The reaction Mo(PhEt)2 → C16H19Mo* + H* (by C-H scission; Mo(PhEt)2 = bis(ethylbenzene)molybdenum) at a full inhibitor layer of pyridine (bound by pyridine → C5H4N* + ½ H2; 4.7 per nm²), less one molecule per cell, on clean W(110) (lateral cell area: 1.48 nm²) was studied in r2SCAN+rVV10 (remark: a spectator ligand has slipped on or left its metal; other bonds change too; the inhibitors move aside, over an unknown barrier), where its reacting C-H distance at the transition state equals 1.53 Å, its reacting H-W distance at the transition state equals 1.81 Å and its reacting C-W distance at the transition state equals 2.36 Å.
Within ωB97M-V/SMD//B3LYP-D4, Si–Ge bond cleavage in Si(GeH3)2F-GeH3 (a cluster model of SiGe) by HF in aqueous solution (associative attack at 1 molar etchant, with 3 more water molecules included explicitly) (remark: this method missed its lab check; the change with temperature is unreliable; ωB97M-V's barriers for Ge and SiGe are far above those from measured etch rates) is found to have a Gibbs energy barrier at 80 °C (largest rise from the reactants or any minimum reached first) of 86.2 kJ/mol and a log10 of the Eyring rate per bond in s⁻¹ (80 °C, 1 mol/L of etchant) of 0.1.
the reaction MoO2F2(g) + SiH2Cl2(g) → MoO2(SiHCl2)F(g) + HF(g) was studied in PW6B95-D3(BJ)//ωB97X-D3(BJ) (remark: not checked against measurements; a species has a lower, rearranged form), where its reaction enthalpy at 298 K equals 110.8 kJ/mol.
A surface In atom (bonded to 5 O; 1.5 Å below the adsorbate-free surface's top heavy atom) beside the adsorbed product of the step O-H* + Hf(NEtMe)4 → O-Hf(NEtMe)3* + HNEtMe on hydroxylated (111) surface of bixbyite-type In2O3 with a bridging OH coverage of 3.4 nm⁻² (coverage 0.56 × 10¹⁴ cm⁻²) was studied in PBEsol ΔSCF on r2SCAN+rVV10 geometries (remark: its lab check passed, but had no case like this; the product may have lower forms; less sure, as electrons probably drifted into a level that the hole pulls down), where its core-level In 3d5/2 binding-energy shift (relative to the substrate's own line) equals 0.36 eV.
Within RPBE + transition-state theory with a kT/h prefactor, oxygen vacancy near the a-Al2O3/a-InGaZnO4 interface (5.1 Å into the amorphous Al2O3 from interface 2, total charge 0, reaction: the O vacancy + H2 → 2 H on its cations) (remark: one path at one site in one model; not checked against measurements) is found to have a log10 of the zero-point-corrected forward rate per second (at 125 °C) of 5.5, a log10 of the zero-point-corrected forward rate per second (at 400 °C) of 8.8, a log10 of the zero-point-corrected reverse rate per second (at 125 °C) of -5.4 and a log10 of the zero-point-corrected reverse rate per second (at 400 °C) of 2.3.
Within HSE06 on r2SCAN+rVV10 geometries, Hf0.5Zr0.5O2:Gd (Pca2₁, 12.5% cation-site substitution, 3.12% of O sites vacant for charge balance) ((001) film, -2% biaxial strain, one Hf14Zr14Gd4O62 SQS) (remark: not checked against measurements; 4f levels left out) is found to have a calculated band gap (counting any defect levels) of 5.36 eV.
Within r2SCAN meta-GGA, an O atom (bonded to 1 Ga and 2 Zn; 2.48 Å from the defect) at interstitial H (charge +1; as a hydroxyl; nearest metals Ga at 2.4 Å, In at 2.6 Å, In at 2.8 Å, Zn at 2.9 Å and Ga at 3.1 Å) in amorphous InGaZnO4 generated with a cooling rate of 270 K/ps (remark: such values missed their lab check; a learned potential made the glass) is found to have a quadrupole coupling C_Q of ¹⁷O of 4.64 MHz and a field-gradient asymmetry η of 0.84.
a single gas-phase pair of neutral Ge and Br atoms (collision: head-on, energy: CM frame, electronic state: lowest found) was studied in scalar-relativistic LDA (remark: not checked against measurements), where its distance of closest approach (at 1 eV) equals 1.711 Å, its distance of closest approach (at 3 eV) equals 1.651 Å, its distance of closest approach (at 10 eV) equals 1.511 Å, its distance of closest approach (at 30 eV) equals 1.312 Å, its distance of closest approach (at 100 eV) equals 1.045 Å and its distance of closest approach (at 300 eV) equals 0.814 Å.
Within r2SCAN meta-GGA, Ir (Fm-3m) (in shear on (110) along [1-10], other stresses relaxed) is found to have a volume change (at 1.4% shear strain) of 0.0 %, a volume change (at 3.5% shear strain) of 0.1 %, a volume change (at 7% shear strain) of 0.2 % and a volume change (at 10.5% shear strain) of 0.5 %.
CCHCHCHCC/Ru(0001) was studied in rev-vdW-DF2, where its shortest bond from adsorbate C to surface Ru equals 1.97 Å, its longest C-C bond length within the adsorbate equals 1.45 Å and its C-H bond length within the adsorbate equals 1.09 Å.
Within r2SCAN-D4//rev-vdW-DF2, solid Al(C7H13N)Cl2H (SMILES of C7H13N: C1CN2CCC1CC2) (molecular crystal, space group P21/c, hypothetical packing copied from the Ga analogue) (remark: the same calculation in rev-vdW-DF2 missed its lab check on differences between like compounds) is found to have a static sublimation energy (no vibrations) of 99.3 kJ/mol, a sublimation enthalpy at 298 K of 94.7 kJ/mol and a D4 dispersion part of the static sublimation energy of 49.3 kJ/mol.
Within DD-r2SCAN, an iron substitutional in diamond-cubic Ge (overall spin moment 2 μB when the defect charge is 0, 3 μB when it is -1, metastable arrangement when it is -1) (remark: the spin is unsure; may be a broken-symmetry spin state; a lower electronic state was found; depends on the cell's size; such values missed their lab check) is found to have a relaxation energy (charge 0, from the geometry of charge -1) of 0.03 eV, a Huang Rhys factor (charge 0, from the geometry of charge -1) of 3.6, an effective phonon energy (charge 0, along the 0/-1 configuration coordinate) of 8 meV, a relaxation energy (charge -1, from the geometry of charge 0) of 0.05 eV, a Huang Rhys factor (charge -1, from the geometry of charge 0) of 5.1 and an effective phonon energy (charge -1, along the 0/-1 configuration coordinate) of 10 meV.